Calculated properties

| compound | case | functional | remark | thermochemical threshold energy at 0 K [eV] |
|---|---|---|---|---|
| the gas-phase dissociative electron attachment e⁻ + Rh(acac)(chd) → Rh(chd)⁻ + acac | acac: acetylacetonato, chd: 1,3-cyclohexadiene | B2GP-PLYP-D3(BJ)//ωB97X-D3(BJ) | not checked against measurements; spin-contaminated | 4.52 |
| gas-phase ion-pair formation e⁻ + GaMe2(NEtMe) → GaMe2⁻ + NEtMe⁺ (rearranged) + e⁻ | - | PBE0-D3(BJ)//ωB97X-D3(BJ) | not checked against measurements | 7.63 |
| electron-impact ion-pair formation from gas-phase CrO₂(NH₂)₂ giving CrO(NH₂)₂⁺ and O⁻ | - | PBE0-D3(BJ)//ωB97X-D3(BJ) | not checked against measurements; the double hybrid and the other functionals disagree; a structure keeps a stray imaginary mode | 11.12 |
| H-loss channel forming SbHI⁻ in DEA to gaseous SbH₂I | - | B2GP-PLYP-D3(BJ)//ωB97X-D3(BJ) | not checked against measurements | 0.85 |
| dissociative ionization of gas-phase PtO(OH) by electron impact to give Pt(OH)⁺ + O + 2e⁻ | - | r2SCAN-D4//ωB97X-D3(BJ) | not checked against measurements | 14.15 |
| gas-phase dissociative electron attachment e⁻ + SnMe3(NC4H8) → SnMe2(NC4H8) + CH3⁻ | ligand: pyrrolidino | ωB97M-V//ωB97X-D3(BJ) | not checked against measurements | 2.80 |
| gas-phase dissociative electron attachment e⁻ + Zr(NMe2) → Zr⁻ + NMe2 | - | r2SCAN-D4//ωB97X-D3(BJ) | not checked against measurements; a ground state's spin is unsure; an atom's spin-orbit lowering may be too small | 2.74 |
| gas-phase dissociative ionization e⁻ + WPhCl5 → WCl5⁺ + Ph + 2 e⁻ | - | r2SCAN-D4//ωB97X-D3(BJ) | not checked against measurements | 9.85 |
| electron-impact ion-pair formation from gas-phase FeOBr₂ giving FeOBr⁺ and Br⁻ | - | B2GP-PLYP-D3(BJ)//ωB97X-D3(BJ) | not checked against measurements; spin-contaminated | 8.58 |
| gas-phase dissociative ionization e⁻ + i-C4H10 → iPr⁺ + CH3 + 2 e⁻ | parent molecule: isobutane | PBE0-D3(BJ)//ωB97X-D3(BJ) | - | 10.92 |
| gas-phase ion-pair formation e⁻ + Co(iPr-amd) → Co⁻ + iPr-amd⁺ (rearranged) + e⁻ | iPr-amd: N,N'-diisopropylacetamidinato | PBE0-D3(BJ)//ωB97X-D3(BJ) | not checked against measurements | 7.71 |
| the gas-phase dissociative electron attachment e⁻ + Si(NH2)(NMe2)2 → Si(NH2)(NMe2) + NMe2⁻ | - | ωB97M-V//ωB97X-D3(BJ) | not checked against measurements | 1.25 |